Computed values

the aqueous cleavage of the Si-N bond of SiF3-N(SiH3)2 (a cluster model of silicon nitride) by H3PO4, 1 further explicit water, etchant at 1 mol/L, associative path by PBE0-D3(BJ)/SMD//B3LYP-D4 (remark: this method missed its lab check; the change with temperature is unreliable; ωB97M-V's Si-N barriers are far below those from measured etch rates) -> log10 of the reaction rate per bond in 1/s from the Eyring equation at 80 °C with 1 M etchant 5.4, log10 of the reaction rate per bond in 1/s from the Eyring equation at 160 °C with 1 M etchant 4.8
H₃PO₄-mediated cleavage of the Si–N bond in the Si-rich SiN_x cluster Si(SiH₃)₂(NH₂)–NHSiH₃ in aqueous solution, microsolvated by 3 extra waters, 1 mol/L etchant, associative route by ωB97M-V/C-PCM//B3LYP-D4 (remark: this method missed its lab check; the change with temperature is unreliable; rough, as its top isn't a saddle; ωB97M-V's Si-N barriers are far below those from measured etch rates) -> log10 of the reaction rate per bond in 1/s from the Eyring equation at 80 °C with 1 M etchant 7.2, log10 of the reaction rate per bond in 1/s from the Eyring equation at 160 °C with 1 M etchant 6.4
aqueous Si-F bond hydrolysis in the halogen-etched Si model cluster Si(SiH₃)₃-F, pure water, 2 explicit water molecules added, via the associative pathway by DLPNO-CCSD(T)/CBS//B3LYP-D4 plus ωB97M-V/SMD solvation (remark: this method missed its lab check; the change with temperature is unreliable) -> log10 of the reaction rate per bond in 1/s from the Eyring equation for pure water at 80 °C -3.5, log10 of the reaction rate per bond in 1/s from the Eyring equation for pure water at 160 °C -2.2
the aqueous oxidation of the In-P bond of In(OH)2(H2O)-PH2 (a cluster model of InP) by H2O2, 3 further explicit waters, etchant at 1 mol/L, multistep oxidation by PBE0-D3(BJ)/SMD//B3LYP-D4 (remark: this method missed its lab check; B3LYP-D4 and ωB97M-V disagree, so the saddle may be misplaced; the metal has fewer neighbors than in many solids, so may react far more easily than its film; the metal may hold too few waters; ωB97M-V's barriers on metals are below measured ones) -> log10 of the reaction rate per bond in 1/s from the Eyring equation at 25 °C with 1 M etchant -5.7
Si–Si oxidation by HO₂⁻(aq) in silicon modeled as the Si(OH)₃-Si(SiH₃)₃ cluster, stepwise oxidative pathway, 1 M etchant, 3 added explicit waters by LC-ωPBE-D3(BJ)/SMD//B3LYP-D4 (remark: this method missed its lab check; the change with temperature is unreliable) -> log10 of the reaction rate per bond in 1/s from the Eyring equation at 80 °C with 1 M etchant 3.9
B–O bond cleavage in B(OH)₂-OSi(OH)₃ (a borosilicate glass cluster model) by HF in aqueous solution, microsolvated by 6 extra waters, 1 mol/L etchant, associative route by ωB97M-V/C-PCM//B3LYP-D4 (remark: this method missed its lab check; the change with temperature is unreliable) -> log10 of the reaction rate per bond in 1/s from the Eyring equation at 80 °C with 1 M etchant 3.5
In–O bond-breaking reaction with two HF in aqueous etching of In₂O₃, modeled by the In(OH)₂(H₂O)-OIn(OH)₂(H₂O) cluster, via initial addition of the incoming ligand to the metal, 1 M etchant as a preformed complex, 3 added explicit waters by r2SCAN-D4/SMD//B3LYP-D4 (remark: this method missed its lab check; the change with temperature is unreliable; the metal has fewer neighbors than in many solids, so may react far more easily than its film; the metal may hold too few waters; ωB97M-V's barriers on metals are below measured ones; forms with a further bridge, which can be much lower, were left out) -> base-10 logarithm of the per-bond Eyring rate in s⁻¹ at 80 °C and a pre-associated etchant concentration of 1 mol L⁻¹ 6.9
hydrolysis of the B-O bond of [BF₃-OSiH₃]⁻, a cluster model of borosilicate glass, in water, +3 explicit H2O, pure H2O, direct, no adduct by ωB97M-V/C-PCM//B3LYP-D4 (remark: this method missed its lab check; the change with temperature is unreliable) -> log10 of the reaction rate per bond in 1/s from the Eyring equation for pure water at 80 °C -12.3, log10 of the reaction rate per bond in 1/s from the Eyring equation for pure water at 160 °C -8.8
aqueous oxidation of the Si-Si bond of SiH-Si at a corner of a ten-atom cage cut from silicon and capped with H, as on a (111) face (a cluster model of silicon) by H2SO5, 3 additional explicit water molecules, 1 M preassociated etchant, single-step oxidation by ωB97M-V/C-PCM//B3LYP-D4 (remark: this method missed its lab check; the change with temperature is unreliable) -> base-10 logarithm of the per-bond Eyring rate in s⁻¹ at 80 °C and a pre-associated etchant concentration of 1 mol L⁻¹ -12.5, base-10 logarithm of the per-bond Eyring rate in s⁻¹ at 130 °C and a pre-associated etchant concentration of 1 mol L⁻¹ -10.5
Si(NH₂)₂–NH linkage (Si–N) in the cyclic silicon nitride cluster Si(NH₂)₂NH(SiH₂NH)₃ cleaved by water in aqueous solution, pure water, 3 explicit water molecules added, via the associative pathway by ωB97M-V/C-PCM//B3LYP-D4 (remark: this method missed its lab check; the change with temperature is unreliable; ωB97M-V's Si-N barriers are far below those from measured etch rates) -> log10 of the reaction rate per bond in 1/s from the Eyring equation for pure water at 80 °C -1.6, log10 of the reaction rate per bond in 1/s from the Eyring equation for pure water at 160 °C -0.6
Si-H bond cleavage in Si(SiH₃)₃-H (Si cluster model) by aqueous HF, microsolvated by 6 extra waters, 1 mol/L etchant, associative route by ωB97M-V/C-PCM//B3LYP-D4 (remark: this method missed its lab check; the change with temperature is unreliable) -> log10 of the reaction rate per bond in 1/s from the Eyring equation at 80 °C with 1 M etchant -4.5
aqueous SiH₃-GeH₃ + NH₂O⁻ reaction (Si–Ge cleavage, SiGe cluster model), microsolvated by 3 extra waters, 1 mol/L etchant, associative route by DLPNO-CCSD(T)/CBS//B3LYP-D4 plus ωB97M-V/SMD solvation (remark: this method missed its lab check; the change with temperature is unreliable; ωB97M-V's barriers for Ge and SiGe are far above those from measured etch rates) -> log10 of the reaction rate per bond in 1/s from the Eyring equation at 80 °C with 1 M etchant 4.4
the aqueous oxidation of the Si-Si bond of SiH(OSiH3)(SiH3)-SiH3 (a cluster model of silicon's native oxide) by H2O2 with F⁻, 3 further explicit waters, etchant at 1 mol/L, its parts already together, multistep oxidation by ωB97M-V/C-PCM//B3LYP-D4 (remark: this method missed its lab check; the change with temperature is unreliable) -> base-10 logarithm of the per-bond Eyring rate in s⁻¹ at 80 °C and a pre-associated etchant concentration of 1 mol L⁻¹ 0.7
the aqueous oxidation of the Ge-H bond of GeH2(GeH3)-H (a cluster model of germanium) by H2O2 with HCl, 3 further explicit waters, etchant at 1 mol/L, its parts already together, one-step oxidation by r2SCAN-D4/SMD//B3LYP-D4 (remark: this method missed its lab check; the change with temperature is unreliable; B3LYP-D4 and ωB97M-V disagree, so the saddle may be misplaced; ωB97M-V's barriers for Ge and SiGe are far above those from measured etch rates) -> base-10 logarithm of the per-bond Eyring rate in s⁻¹ at 80 °C and a pre-associated etchant concentration of 1 mol L⁻¹ 0.4
Si(OSiH₃)₂(OH)–OH + H2O (aqueous Si–O cleavage assisted by H₃PO₄, SiO₂ cluster model), microsolvated by 3 extra waters, 1 mol/L etchant, associative route by PBE0-D3(BJ)/SMD//B3LYP-D4 (remark: this method missed its lab check; the change with temperature is unreliable) -> log10 of the reaction rate per bond in 1/s from the Eyring equation at 80 °C with 1 M etchant -0.3, log10 of the reaction rate per bond in 1/s from the Eyring equation at 160 °C with 1 M etchant 0.1
aqueous SiF₃-OSi(OH)₃ + OH⁻ reaction (Si–O cleavage, SiO₂ cluster model), no extra explicit H2O, [etchant] = 1 M, associative mechanism by ωB97M-V/C-PCM//B3LYP-D4 (remark: this method missed its lab check; the change with temperature is unreliable; with so few waters the barrier may be far off) -> log10 of the reaction rate per bond in 1/s from the Eyring equation at 80 °C with 1 M etchant -0.6
aqueous cleavage of the Si-C bond of SiF3-CH2SiH3 (a cluster model of SiC or SiCO) by F⁻ with NH4⁺, 3 extra explicit H2O, [preassociated etchant] = 1 M, associative mechanism by r2SCAN-D4/SMD//B3LYP-D4 (remark: this method missed its lab check; the change with temperature is unreliable) -> base-10 logarithm of the per-bond Eyring rate in s⁻¹ at 80 °C and a pre-associated etchant concentration of 1 mol L⁻¹ -3.5
aqueous cleavage of the Si-O bond of Si(OH)2-O in the ring Si(OH)2O(SiH2O)2 (a cluster model of strained SiO2) by F⁻ with NH4⁺, 3 extra explicit H2O, [preassociated etchant] = 1 M, associative mechanism by r2SCAN-D4/SMD//B3LYP-D4 (remark: this method missed its lab check; the change with temperature is unreliable) -> base-10 logarithm of the per-bond Eyring rate in s⁻¹ at 80 °C and a pre-associated etchant concentration of 1 mol L⁻¹ 5.1
the aqueous cleavage of the Si-O bond of SiF3-OGa(OH)2(H2O) (a cluster model of a silicate of Ga) by OH⁻, 3 further explicit waters, etchant at 1 mol/L, associative path by r2SCAN-D4/SMD//B3LYP-D4 (remark: this method missed its lab check; the change with temperature is unreliable; the vibrations don't confirm a saddle; the metal has fewer neighbors than in many solids, so may react far more easily than its film; the metal may hold too few waters; forms with a further bridge, which can be much lower, were left out) -> log10 of the reaction rate per bond in 1/s from the Eyring equation at 80 °C with 1 M etchant 8.4
combined attack of HF and H₃O⁺ in water that cleaves the Hf–N bond of the oxidized hafnium nitride surface model HfF₃-NHHf(OH)₃, via initial addition of the incoming ligand to the metal, 1 M etchant as a preformed complex, 3 added explicit waters by r2SCAN-D4/SMD//B3LYP-D4 (remark: this method missed its lab check; the change with temperature is unreliable; the metal has fewer neighbors than in many solids, so may react far more easily than its film; the metal may hold too few waters; ωB97M-V's barriers on metals are below measured ones; forms with a further bridge, which can be much lower, were left out) -> base-10 logarithm of the per-bond Eyring rate in s⁻¹ at 80 °C and a pre-associated etchant concentration of 1 mol L⁻¹ 6.2
H₃PO₄-assisted hydrolysis of the Si-O bond of SiH₃-OH in aqueous solution, microsolvated by 3 extra waters, 1 mol/L etchant, associative route by r2SCAN-D4/SMD//B3LYP-D4 (remark: this method missed its lab check; the change with temperature is unreliable) -> log10 of the reaction rate per bond in 1/s from the Eyring equation at 80 °C with 1 M etchant 3.5, log10 of the reaction rate per bond in 1/s from the Eyring equation at 160 °C with 1 M etchant 3.8
F⁻-induced Si–O bond scission in Si(CH₃)(OH)₂–OSiH₃ (low-k SiCOH cluster model) in aqueous solution, no extra explicit H2O, [etchant] = 1 M, associative mechanism by PBE0-D3(BJ)/SMD//B3LYP-D4 (remark: this method missed its lab check; the change with temperature is unreliable; with so few waters the barrier may be far off) -> log10 of the reaction rate per bond in 1/s from the Eyring equation at 80 °C with 1 M etchant 6.9
H₂SO₅ oxidation of the Si–H bond of the Si model cluster Si(SiH₃)(OH)₂–H in water, stepwise oxidation mechanism, with 3 additional explicit waters, etchant as a preformed complex at 1 M by r2SCAN-D4/SMD//B3LYP-D4 (remark: this method missed its lab check; the change with temperature is unreliable) -> base-10 logarithm of the per-bond Eyring rate in s⁻¹ at 80 °C and a pre-associated etchant concentration of 1 mol L⁻¹ 4.0, base-10 logarithm of the per-bond Eyring rate in s⁻¹ at 130 °C and a pre-associated etchant concentration of 1 mol L⁻¹ 4.0
aqueous-phase oxidation of GeH₂(OH)-SGeH₃ (a model cluster for GeS₂) with H₂O₂ at the Ge-S bond, stepwise oxidative pathway, 1 M etchant, 3 added explicit waters by LC-ωPBE-D3(BJ)/SMD//B3LYP-D4 (remark: this method missed its lab check; the change with temperature is unreliable; B3LYP-D4 and ωB97M-V disagree, so the saddle may be misplaced) -> log10 of the reaction rate per bond in 1/s from the Eyring equation at 80 °C with 1 M etchant -15.8